First-principles data

Compound, Case, Method, Remark, Activation energy from the adsorbed reactant [eV]
reaction Ru(acac)2(CO)2* → Ru(acac)(CO)2* + acac* on Ru(0001) precovered with 1.9 acac per nm², "1.59 nm² cell, acac: acetylacetonate", optB88-vdW//rev-vdW-DF2, the same calculation in rev-vdW-DF2 missed its lab check on clean surfaces' barriers; a lower path may have been missed; DFT didn't follow the whole path, 0.91
bond scission in CNH* to give NH* and C* on the C49-TiSi₂(021) slab terminated by Si atoms (bulk cell with a < c < b), -, optB88-vdW//rev-vdW-DF2, the same calculation in rev-vdW-DF2 missed its lab check, 0.67